Computed values

| compound | space group | system | method | remark | result |
|---|---|---|---|---|---|
| MgZnSe2 | P-4m2 | O on Se's site, an ordered alloy, in the growth that favours it most, with chemical potentials relative to the elements of -3.18 eV for O and -0.07 eV for Se | r2SCAN+rVV10 with HSE06 band edges | not checked against measurements | defect formation energy at the valence band maximum (q = +2) 2.56 eV; defect formation energy at the valence band maximum (q = 0) 1.90 eV; defect formation energy at the valence band maximum (q = -1) 5.17 eV; defect formation energy at the valence band maximum (q = -2) 8.40 eV; defect formation energy E^f for a mid-gap Fermi level 1.90 eV |
| W at the coincidence interface of Ru(0001) with β-Si3N4(0001) | - | one solute atom per 1.58 nm², matched at 25:3 surface cells, rotated by 30°, Si3N4 strained by 2.6% and 2.6% | r2SCAN meta-GGA | this method missed its lab check; an idealized interface, with no sites tried inside the Si3N4; the fracture surfaces are metastable; includes a transfer of charge that parted faces wouldn't have | change in Griffith work of interfacial separation per solute atom (Rice-Wang, negative if embrittling), solute on the Si3N4 fracture surface 2.47 eV; solute-induced change in the work of separation per unit area, with the solute left on the Si3N4 fracture surface 0.25 J m-2 |
| reaction Al(CH3CH(CH2)CH3)2(dmap)* → Al(CH3CH(CH2)CH3)2* + dmap* on Al/Cu-terminated η2-CuAl(001) (axes b < c < a) | - | dmap: 1-dimethylamino-2-propoxide | r2SCAN+rVV10//rev-vdW-DF2 | this method puts whole depositions too far uphill | energy of reaction with all species adsorbed separately 0.57 eV |
| OH/H-terminated GaN(10-10) (one OH per surface Ga, one H per surface N) | - | etch step *Ga + *OH + HF(g) + NH3(g) → *Ga-F + H2O(g) + NH3(g) (HF turning OH into H2O, with NH3 as the proton's relay), cell area 0.99 nm² | r2SCAN+rVV10 | the saddle covers only a later part of the step | zero-point correction to the activation barrier (from the start of the path) -0.03 eV; zero-point vibrational energy (ZPVE) contribution to the transition state energy relative to isolated reactants 0.20 eV |
| an extra C atom in amorphous W4N | - | in one cell, at the highest saddle of the easiest endless path, with nearby atoms W 2.01, W 2.07, W 2.24, W 2.24, W 2.54 Å away, without zero-point energy | r2SCAN meta-GGA | not checked against measurements; a cell of the glass isn't fully settled; the settled glass's own saddles weren't calculated, which makes the barrier unsure; for H in metallic glasses such barriers are mostly above the measured ones; a learned potential made the glass | activation energy for permeation per atom, referenced to carbon in diamond 1.08 eV; Ea for diffusion 1.82 eV |
| thermal ALD of Ni on Ni(111) from Ni(iPr-dad)2, then H2O | - | doses: 10 Pa for 2 s then 100 Pa for 10 s, with 5 s purges, iPr-dad: 1,4-diisopropyl-1,4-diazabutadiene | a mean-field microkinetic model on r2SCAN+rVV10//rev-vdW-DF2 (worse than guessing on published processes) | this model missed its lab check; the model has no sink for the precursor's carbon, so any that stays limits growth; self-limited growth | net number of Ni atoms deposited per unit area per cycle at 300 °C 1.3 atoms/nm²; net number of Ni atoms deposited per unit area per cycle at 400 °C 1.4 atoms/nm² |
| short-circuited V/o-ZrO2/V heterostructure (polar Pca2_1 phase, all layers (111)-oriented) | - | single-domain ferroelectric 6 cation planes thick, misfit taken up by straining bcc V, abrupt interfaces, taking P = 0 for cubic fluorite | PBEsol on r2SCAN+rVV10 geometries | the same calculation in HSE06 missed its lab check; an electrode reconstructed | electron Schottky barrier height with polarization pointing away from the interface 0.71 eV; electron SBH at the interface on the head side of the polarization vector 0.84 eV; hole Schottky barrier height with polarization pointing away from the interface 3.09 eV; Φp (P pointing toward the interface) 2.96 eV |
| hydroxylated wurtzite ZnO(0001), with 5.6 bridging OH per nm² | - | C atom (in C10H14InO4; bonded to H and 2 C; one of 2 alike) of the adsorbed product of the step O-H* + In(acac)3 → O-In(acac)2* + Hacac, coverage 0.92 per nm² | r2SCAN ΔSCF on r2SCAN+rVV10 geometries | its lab check passed, but had no case like this; the slab has an unscreened polarization field; the slab's own field lowers the top's lines by roughly 0.2 eV against the substrate's; the product may have lower forms | EB(C 1s) (adsorbate-free surface E_vac = 0, calibrated to one experimental line) 287.92 eV |
| amorphous SiO2 surface carrying 4.1 × 10¹⁴ OH/cm² | - | band of the O-H stretch of hydrogen-bonded OH bonded to Ru and Si (one mode per cell) at the reacting site before the step O-H* + O-Ru(C5H5)* → (O)2Ru* + CpH (earlier: RuCp2 binds at O-H and loses Cp as CpH), 1.5 nm² surface cell | r2SCAN+rVV10 | one small patch, and a learned potential made the glass | mean bond length ⟨r⟩ of the stretching bonds 0.985 Å; longitudinal interatomic force constant (Cartesian IFC) of the bond 38.5 eV/Å²; HB length (H...O) 1.79 Å |
| Cl/Cu(100) at a coverage of 7.9 atoms/nm² | - | recoil ejection of Cl from the surface, T = 0 K, cell area A = 1.01 nm², outward recoil ⊥ surface, outermost Cl bound to 4 substrate Cu atoms | r2SCAN molecular dynamics | not checked against measurements | outward kinetic energy of escaped chlorine (estimated, 3.582 eV recoil) 0.19 eV; outward kinetic energy of escaped chlorine (estimated, 4.836 eV recoil) 1.45 eV |
| Ca/Hf co-doped SrTiO3 perovskite (1 Ca replacing Sr and 1 Hf replacing Ti per 8 f.u.) | - | single quasirandom supercell with P1 symmetry at zero stress, pseudocubic axes a, b, c from shortest to longest | DFT (PBEsol) | not checked against measurements; the perovskite cell's tilts and polarity may come from its cation order; omits the quantum motion that keeps real SrTiO3 non-polar; includes local shifts around the defects | polar displacement parallel to a averaged over titanium sites 0.069 Å; mean polar off-centring of titanium along the b axis 0.052 Å; average polar shift of Ti in the c direction 0.082 Å |
| 4H-SiC | - | Mg(Si)-Va(Si) complex, first defect on the hexagonal (h) and second on the cubic (k) Si site, net magnetic moment 2 μB when the charge is -2 and 3 μB when it is -3 | HISS | the same atoms are lower as another defect; the spin is unsure; may be a broken-symmetry spin state; the pair isn't bound at some charges; this method missed its lab check | E(3-/2-) - E_VBM 2.59 eV; E_CBM - E(3-/2-) 1.09 eV |
| the gas-phase oxidative addition MoCl4 + Cl2 → MoCl6 | - | - | ωB97M-V//ωB97X-D3(BJ) | this method missed its lab check on transition metals' reaction enthalpies | reaction enthalpy ΔHr (298 K) -0.4 kJ/mol; Gibbs free energy of the products relative to the reactants at 100 °C and 1 bar 66.9 kJ/mol; Gibbs free energy of the products relative to the reactants at 200 °C and 1 bar 84.9 kJ/mol; Gibbs free energy of the products relative to the reactants at 300 °C and 1 bar 102.7 kJ/mol; Gibbs free energy of the products relative to the reactants at 400 °C and 1 bar 120.3 kJ/mol |
| amorphous indium gallium zinc oxide with an atomic ratio of In:Ga:Zn = 2:3:1 | - | Ga atom (bonded to 5 O; 2.31 Å from the defect) at interstitial H (charge +1; as a hydroxyl; nearest metals Ga at 2.3 Å, Ga at 2.6 Å, In at 2.6 Å, In at 3.0 Å and Ga at 3.0 Å) | LAK on r2SCAN geometries | such values missed their lab check; a learned potential made the glass | gallium-71 quadrupolar coupling C_Q 11.7 MHz |
| cubic In2O3 | - | Te(O) defect, N↑ − N↓ equivalent to 1 μB at q = +1 and 0 μB at q = 0 | DD-r2SCAN | one charge is never the lowest (negative U); such values missed their lab check | E_rel (q = +1, from the q = 0 geometry) 1.09 eV; Huang–Rhys factor S for relaxation in charge state +1 from the geometry of charge state 0 59; effective phonon frequency ħΩ for charge state +1 in the +1/0 configuration coordinate diagram 16 meV; E_rel (q = 0, from the q = +1 geometry) 1.07 eV; Huang–Rhys factor S for relaxation in charge state 0 from the geometry of charge state +1 59; effective phonon frequency ħΩ for charge state 0 in the +1/0 configuration coordinate diagram 15 meV |
| reactant complex of the gas-phase abstraction Pt(CH3)2(cod) + O → Pt(cyclo[CH2CH2CHCHCH2CHCHCH])(CH3)2 + OH | - | triplet; cod: 1,5-cyclooctadiene | PBE0-D3(BJ)//ωB97X-D3(BJ) | not checked against measurements | ΔH(298 K) relative to separated reactants -75.8 kJ/mol |
| beta-Si3N4 | P63/m, no. 176 | Rh(i) defect, charge state -3 | r2SCAN meta-GGA | metastable, as the same atoms form a lower defect | Q_Si (Bader, single atom at r = 2.3 Å from the defect centre) 2.88 e; average partial charge from Bader analysis of 2 silicon atoms 2.4 Å away from the defect center 2.67 e; Q_Si (Bader, single atom at r = 2.5 Å from the defect centre) 2.99 e; Q_N (Bader, single atom at r = 2.6 Å from the defect centre) -2.29 e; Q_N (Bader, single atom at r = 2.7 Å from the defect centre) -2.31 e; average partial charge from Bader analysis of 3 nitrogen atoms 2.8 Å away from the defect center -2.29 e |
| ferroelectric orthorhombic HfO2 | - | As(O) defect, 4a site, nearest neighbours 3 Hf + 1 O, d_avg = 2.21 Å | HSE06 hybrid DFT | not checked against measurements | upper limit of the stable charge-state range 7 e |
| amorphous indium gallium zinc oxide with an atomic ratio of In:Ga:Zn = 4:1:1 | - | O atom (neighbours Zn at 2.00 Å (which has 4 O), In at 2.14 Å (6 O), In at 2.18 Å (6 O), In at 2.18 Å (5 O)), pristine, quenched model 5, 1 eV broadening, energies calibrated against the measured ZnO peak | r2SCAN with a full core hole | not checked against measurements; a learned potential made the glass | O K-edge absorption cross section at the 1st of 3 peaks 0.81 Mb; O K-edge absorption cross section at the 2nd of 3 peaks 0.76 Mb; O K-edge XANES peak cross-section (peak 3 of 3) 0.80 Mb |
| the gas-phase protolysis Mo(CH3O)2Cl3 + CH3OH → Mo(CH3O)3Cl2 + HCl | - | - | r2SCAN-D4//ωB97X-D3(BJ) | the same calculation in ωB97M-V missed its lab check on transition metals' reaction enthalpies | reaction enthalpy ΔHr (298 K) 4.6 kJ/mol |
| GaN(0001)–Al2O3 interface structure | - | O atom (bonded to 2 Al at 1.85 to 1.90 Å and 1 Ga at 1.92 Å; 4.5 Å from the defect's centre; 0.8 Å into the amorphous Al2O3 from the interface at the Ga face (0001) of GaN) at an N vacancy (charge +1; 1.5 Å into the GaN from the interface at the Ga face (0001) of GaN) in a stack | PBEsol ΔSCF on HSE06 geometries | atoms' shifts narrowly missed their lab check; one small model of the interface; the glass has partly ordered; includes a wider rearrangement of the stack; atoms move off their sites | O 1s core-level shift with respect to the mean binding energy in the interior of a-Al2O3 without the defect -0.87 eV; initial-state O 1s CLS vs. the mean line of the defect-free a-Al2O3 interior -0.12 eV; final-state contribution to the O 1s core-level shift relative to the mean line inside defect-free amorphous Al2O3 -0.75 eV |
| F-doped amorphous In-Ga-O (one F_O, In:Ga = 3:1) | - | mean value over the sites | HSE06 (relaxed in HSE06) | a learned potential made the glass; not checked against measurements; the sites that gave a value needn't be typical; some of the neutral vacancies are shallow in r2SCAN, and may ionise in a larger cell | Fermi level, counted upwards from the conduction band minimum, at which the ion takes two electrons and parts into a neutral O vacancy and a distant ion (charge +1) 0.91 eV |
| luzonite-type AlGa3As4 | - | Nb(Ga) defect, chemically ordered alloy, elemental reservoirs (Δμi = 0 for all species) | rev-vdW-DF2 with HSE06 band edges | not checked against measurements | defect formation energy E^f for a mid-gap Fermi level 2.19 eV; most stable charge state with the Fermi level at midgap 0.00 e |
| O3 adsorbed on Ge(110), with one H on each top Ge atom | - | coverage 0.74 per nm², intact | RPBE-D3//r2SCAN+rVV10 | not checked against measurements; the gap nearly closes, so it's sensitive to the cell and method; at best metastable, as a reacted form is lower in r2SCAN+rVV10 | ΔE_ads (negative means binding) -0.37 eV |
| bare (-111) surface of the monoclinic polymorph of ZrO2 | - | ordered monolayer of the sulfonic acid C10H5F17O3S (R-SO3H → RSO3* + H*, R = 1H,1H,2H,2H-perfluorodecyl, H* on a surface anion), 2.25 × 10¹⁴ molecules/cm², 1 per cell | BEEF-vdW on rev-vdW-DF2 geometries | this kind of calculation missed its lab check; such changes were mostly too negative | coating-induced vacuum level shift without band bending 0.01 eV |
| ZrHfO4 | Pc, no. 7 | F(O)-W(Hf) complex, polar orthorhombic phase, Hf and Zr in alternate (001) planes, charge 0, spin 3/2, on the O site with 2 Hf and 1 Zr at a mean 2.11 Å, about C1 symmetry, nucleus: Zr with 7 O at 2.04 to 2.29 Å, 3.42 Å from the atom with the most spin | PBEsol on HSE06 geometries | - | Voronoi spin population of the atom 0.020 electrons |
| a single Al adatom on monolayer 1T-HfS2 | - | - | r2SCAN+rVV10 | this method missed its lab check on metal adatoms; may depend on the cell and k-mesh | adatom adsorption energy, E_ads = E(slab+atom) − E(slab) − E(atom) -2.384 eV |
| interstitial F at the coincidence interface of tetragonal MoSi2(110) with bcc Ta(110) | - | most favorable interstitial site, one solute per 1.06 nm² of interface, 3:7 coincidence of surface cells, twist angle 24.7°, in-plane strains of 1.4% and -3.1% in Ta | r2SCAN meta-GGA | not checked against measurements; an idealized interface, with no sites tried inside the Ta | segregation energy from the MoSi2 lattice interior, interstitial reference site (negative = stable segregation) -4.12 eV |
| BN | P63mc, no. 186 | wurtzite phase, under uniaxial tensile stress in the [0001] direction | r2SCAN meta-GGA | - | strain energy at 1% tensile strain 1.8 meV/atom; strain energy at 2.5% tensile strain 11.2 meV/atom; strain energy at 5% tensile strain 41.5 meV/atom; strain energy at 7.5% tensile strain 85.0 meV/atom; strain energy at 8.8% tensile strain 109.4 meV/atom; strain energy at 10% tensile strain 133.8 meV/atom |
| an O vacancy with added 2 H near the interface of monoclinic HfO2(001) on amorphous SiO2 | - | 2.5 Å into the monoclinic HfO2 from interface 1 | r2SCAN meta-GGA | one site in one model; the passivant doesn't stay bonded at the defect; its depth differs with its charge; not checked against measurements | binding energy (positive if bound) relative to 2 free H atoms (Fermi level at the VBM of monoclinic HfO2) 8.31 eV |
| amorphous indium gallium zinc oxide with an atomic ratio of In:Ga:Zn = 1:4:1 | - | Ga atom (bonded to 4 O at 1.81 to 1.92 Å), defect-free, melt-quenched sample 6 | r2SCAN with semicore states | such values missed their lab check; a learned potential made the glass; the sign means little, as η is near 1 | gallium-71 quadrupolar coupling C_Q -18.9 MHz |
| AlN with dual cation substitution by Mg (16.7%) and Hf (16.7%) in the layered-hexagonal (h-BN-type) phase, layers held planar | - | Al32Mg8Hf8N48 SQS supercell, one configuration, coherent with wurtzite (0001) at -2% biaxial strain | r2SCAN+rVV10 | - | Bader charge of Al (average) 2.52 e; Bader charge of Mg (average) 1.69 e; Bader charge of Hf (average) 2.31 e; Bader charge of N (average) -2.34 e |